Calculations on Ga3Hf2Zn3 in Pmmm, no. 47 with r2SCAN yield a Re(ε) at 633 nm of 16 and an imaginary part of the dielectric constant at a wavelength of 633 nm of 24.

With r2SCAN, we obtain for platinum digermanide (PtGe2) in P-1, no. 2 a Re(ε) at 633 nm of 4.2 and an imaginary part of the dielectric constant at a wavelength of 633 nm of 24.

Calculations on BrHIPa in R3m, no. 160 with r²SCAN+rVV10 yield a Re(ε) at 633 nm of 3.3 and an imaginary part of the dielectric constant at a wavelength of 633 nm of 1.2.

With r2SCAN, we obtain for Co2Ga5 in P6_3/mmc, no. 194 a Re(ε) at 633 nm of 8.4 and an imaginary part of the dielectric constant at a wavelength of 633 nm of 22.

With r2SCAN, we obtain for Cu2GaNi5 in I4/mmm, no. 139 a Re(ε) at 633 nm of -13 and an imaginary part of the dielectric constant at a wavelength of 633 nm of 21.

Calculations on AgMg6Zn5 in Cmmm, no. 65 with r2SCAN yield a Re(ε) at 633 nm of -30 and an imaginary part of the dielectric constant at a wavelength of 633 nm of 10.

With r2SCAN, we obtain for Mg14ZnGa in P-6m2 a Re(ε) at 633 nm of -35 and an imaginary part of the dielectric constant at a wavelength of 633 nm of 14.

Calculations on GaSn3Zr5 in P6_3/mcm, no. 193 with r2SCAN yield a Re(ε) at 633 nm of 6.0 and an imaginary part of the dielectric constant at a wavelength of 633 nm of 19.

With r2SCAN, we obtain for BiInO6Ta in P4_2nm, no. 102 a Re(ε) at 633 nm of 6.0 and an imaginary part of the dielectric constant at a wavelength of 633 nm of 3.0.

With r2SCAN, we obtain for MgPt4Al3 in Pmma a Re(ε) at 633 nm of -10 and an imaginary part of the dielectric constant at a wavelength of 633 nm of 14.

With r2SCAN, we obtain for Ag4Au2Bi3 in C2/m, no. 12 a Re(ε) at 633 nm of -12 and an imaginary part of the dielectric constant at a wavelength of 633 nm of 25.

Calculations on CuHfNb in P4/nmm, no. 129 with r2SCAN yield a Re(ε) at 633 nm of 5.3 and an imaginary part of the dielectric constant at a wavelength of 633 nm of 25.

With r2SCAN, we obtain for AlCu4GaScTi in P4/mmm, no. 123 a Re(ε) at 633 nm of 0.87 and an imaginary part of the dielectric constant at a wavelength of 633 nm of 13.

With r2SCAN, we obtain for Pd7Zn in I4/mmm, no. 139 a Re(ε) at 633 nm of -14 and an imaginary part of the dielectric constant at a wavelength of 633 nm of 19.

Calculations on Ga2HfMgRh2 in P-3m1, no. 164 with r2SCAN yield a Re(ε) at 633 nm of -3.6 and an imaginary part of the dielectric constant at a wavelength of 633 nm of 16.

Calculations on Ga3IrSc2 in Fmmm, no. 69 with r2SCAN yield a Re(ε) at 633 nm of 4.6 and an imaginary part of the dielectric constant at a wavelength of 633 nm of 23.

With r2SCAN, we obtain for CuNi2RhSc4 in R-3m, no. 166 a Re(ε) at 633 nm of -3.2 and an imaginary part of the dielectric constant at a wavelength of 633 nm of 7.8.

With r2SCAN, we obtain for Ti2Zn3In3 in Pmmm a Re(ε) at 633 nm of 6.2 and an imaginary part of the dielectric constant at a wavelength of 633 nm of 23.

Calculations on Ti6FePd in C2/m with r2SCAN yield a Re(ε) at 633 nm of -0.38 and an imaginary part of the dielectric constant at a wavelength of 633 nm of 28.

Calculations on ScSr3Zn4 in P4/mmm, no. 123 with r2SCAN yield a Re(ε) at 633 nm of -4.2 and an imaginary part of the dielectric constant at a wavelength of 633 nm of 10.

Calculations on La3RuSr in Pm-3m, no. 221 with r2SCAN yield a Re(ε) at 633 nm of 1.9 and an imaginary part of the dielectric constant at a wavelength of 633 nm of 14.

With r2SCAN, we obtain for GaPt in Pnma, no. 62 a Re(ε) at 633 nm of -2.4 and an imaginary part of the dielectric constant at a wavelength of 633 nm of 16.

With r2SCAN, we obtain for Ca4Au5Zn2 in P2/m a Re(ε) at 633 nm of -10 and an imaginary part of the dielectric constant at a wavelength of 633 nm of 11.

With r2SCAN, we obtain for Sc2PdGa9 in P4/mmm a Re(ε) at 633 nm of -14 and an imaginary part of the dielectric constant at a wavelength of 633 nm of 37.

With r2SCAN, we obtain for MgRh9W2 in P4/mmm, no. 123 a Re(ε) at 633 nm of 2.2 and an imaginary part of the dielectric constant at a wavelength of 633 nm of 42.

With r2SCAN, we obtain for InGa12Al6 in R-3m a Re(ε) at 633 nm of -45 and an imaginary part of the dielectric constant at a wavelength of 633 nm of 27.

With r2SCAN, we obtain for Ti2Ag3 in P4/nmm a Re(ε) at 633 nm of -3.1 and an imaginary part of the dielectric constant at a wavelength of 633 nm of 21.

With r2SCAN, we obtain for Hf2TaSn in P4/mmm a Re(ε) at 633 nm of 4.6 and an imaginary part of the dielectric constant at a wavelength of 633 nm of 19.

Calculations on MoNiP in Pnma, no. 62 with r2SCAN yield a Re(ε) at 633 nm of 5.0 and an imaginary part of the dielectric constant at a wavelength of 633 nm of 21.

With r2SCAN, we obtain for PPd5V in P4/mmm, no. 123 a Re(ε) at 633 nm of 3.4 and an imaginary part of the dielectric constant at a wavelength of 633 nm of 32.

With r2SCAN, we obtain for CaPd in Pnma, no. 62 a Re(ε) at 633 nm of -5.1 and an imaginary part of the dielectric constant at a wavelength of 633 nm of 11.

With r2SCAN, we obtain for IrNbRhTa in I-4m2, no. 119 a Re(ε) at 633 nm of 13 and an imaginary part of the dielectric constant at a wavelength of 633 nm of 24.